Formula & Space group & System & Functional & Remark & (-/2-) CTL above the VBM [eV] & (-/2-) CTL below the CBM [eV] \\
\hline
Ba3NF3 & P21/m & Ba vacancy, site 2e at 0.22 0.25 0.92 & HSE & further charges may be stable & 0.57 & 1.71 \\